{"formula": "NbTaNa2O6", "sg": "R3", "case": "biaxial ε∥ = +2%, (0001) plane", "xc": "PBE", "strain perpendicular to the (0001) plane [%]": -1.056}
{"formula": "ordered Ba0.5Sr0.5O", "sg": "P4/mmm", "xc": "r2SCAN", "remark": "without LO-TO splitting", "highest phonon wavenumber at q = 0 (without LO–TO splitting) [cm⁻¹]": 296}
{"formula": "Ga7AlP8", "sg": "P-4m2", "case": "+1.2% biaxial strain in the (001) plane", "xc": "HSE06@PBE", "calculated direct band gap [eV]": 2.052}
{"formula": "ZrS2", "sg": "P21/c", "case": "+1.5% uniaxial strain along [001]", "xc": "GFN1-xTB (tight binding)", "volume [A^3/atom]": 21.2}
{"formula": "TeI", "case": "sheet, +1.5% biaxial strain in its plane", "xc": "PBEsol", "hole effective mass (harmonic mean over directions) [m₀]": 1.066, "energy relative to the unstrained structure [meV atom⁻¹]": 1.509, "average in-plane stress (tensile positive) [N/m]": 0.338}
{"formula": "ordered Ta0.25Nb0.75O2", "sg": "Cmmm", "case": "biaxial ε∥ = -1%, (001) plane", "xc": "PBE", "remark": "doubtful", "energy relative to the unstrained structure [meV atom⁻¹]": 2.123}
{"formula": "VGe2Sb", "sg": "R3m", "xc": "RPBE", "volume [A^3/atom]": 21.0}
{"formula": "ordered Ta1.5Nb1.5C2", "sg": "P3m1", "xc": "PET-OMAD-S (machine-learned potential)", "E_form [eV/atom]": -0.43}
{"formula": "Ge2Al2S5", "case": "atomically thin sheet", "xc": "PBE", "conduction band minimum below the vacuum level [eV]": 5.27}
{"formula": "Ni3PdSi4", "sg": "Pm", "case": "biaxial ε∥ = +1%, (100) plane", "xc": "GFN1-xTB (tight binding)", "remark": "doubtful: it relaxed to a cell whose proportions differ from the given one's by over 8%", "energy relative to the unstrained structure [meV atom⁻¹]": 1.162, "mean in-plane stress σ∥ (positive = tensile) [GPa]": 1.033}
{"formula": "YScAl2O6", "sg": "P21/c", "xc": "r2SCAN", "hole effective mass (harmonic mean over directions) [m₀]": 1.223}
{"formula": "Hf2LaNaO6", "sg": "P4/mmm", "xc": "PBEsol", "minimum optical phonon frequency ω_min at the Γ point (imaginary modes negative) [cm⁻¹]": -76.28}
{"formula": "CrBr2", "sg": "P-1", "case": "+1% biaxial strain in the (001) plane", "xc": "PBE+D3(BJ)", "distance from Cr to its farthest first-shell neighbor [Å]": 2.532, "strain perpendicular to the (001) plane [%]": -0.779}
{"formula": "Th2FeS5", "sg": "C2/c", "case": "no spin", "xc": "rSCAN", "remark": "doubtful: it includes the strain energy of another functional's geometry", "total energy with respect to the ferromagnetically initialised solution [meV per Fe atom]": 1084}
{"formula": "W4S3Se4Te", "sg": "Cm", "case": "uniaxial [010] strain of -0.8%", "xc": "r²SCAN+D3(BJ)", "distance from Te to its farthest first-shell neighbor [Å]": 2.701, "⟨ε⊥⟩ [%]": 0.140}
{"formula": "TiSiC2", "sg": "P6_3mc", "xc": "PBE", "calculated direct band gap [eV]": 1.041}